[r2SCAN+rVV10] Zr4S3Se5 in P3m1 (remark: doubtful): D(E) averaged from about 0.4 eV below to about 0.4 eV above EF = 0.182 states/eV per atom
[LDA] NiAuAg6In4 in Cm, -1% biaxial strain in the (010) plane: D(E) averaged from about 0.4 eV below to about 0.4 eV above EF = 0.359 states/eV per atom
[r2SCAN+rVV10] In2Al4N5Sb in P3m1: D(E) averaged from about 0.4 eV below to about 0.4 eV above EF = 0.104 states/eV per atom
[AM05] V5B2Si T2 phase, +2% biaxial strain in the (001) plane, other dimensions held: D(E) averaged from about 0.4 eV below to about 0.4 eV above EF = 0.496 states/eV per atom, elastic strain energy = 15.86 meV per atom, average in-plane stress (tensile positive) = 11.22 GPa
[LDA] Ti4Co7Ge6 in Im-3m (remark: doubtful): D(E) averaged from about 0.4 eV below to about 0.4 eV above EF = 0.650 states/eV per atom
[PBE+SOC] HfTiCu2Ge2 in Cmcm: D(E) averaged from about 0.4 eV below to about 0.4 eV above EF = 0.371 states/eV per atom
[LDA] SbB7N8 in Imm2, on the lattice of AlB7N8: D(E) averaged from about 0.4 eV below to about 0.4 eV above EF = 0.161 states/eV per atom
[SCAN] Ru5Co3Al8 in Pmmm: D(E) averaged from about 0.4 eV below to about 0.4 eV above EF = 0.498 states/eV per atom
[PBEsol] PbSiGe2 in P-4m2, -1% uniaxial strain along [110]: D(E) averaged from about 0.4 eV below to about 0.4 eV above EF = 0.150 states/eV per atom, elastic strain energy = 0.526 meV per atom, uniaxial stress σ (positive in tension) = -0.607 GPa
[PBEsol] LuMnHg2 in P4/mmm, -2% biaxial strain in the (100) plane: D(E) averaged from about 0.4 eV below to about 0.4 eV above EF = 0.677 states/eV per atom, largest local spin magnetic moment μ_spin = 3.732 μ_B, elastic strain energy = 5.041 meV per atom, average in-plane stress (tensile positive) = -1.744 GPa
[PBE] GeSiCSn in P3m1: D(E) averaged from about 0.4 eV below to about 0.4 eV above EF = 0.185 states/eV per atom
[PBEsol] HfCrSb2 in P-3m1, +2% biaxial strain in the (0001) plane: D(E) averaged from about 0.4 eV below to about 0.4 eV above EF = 0.590 states/eV per atom, largest local spin magnetic moment μ_spin = 2.664 μ_B, elastic strain energy = 4.925 meV per atom, average in-plane stress (tensile positive) = 1.728 GPa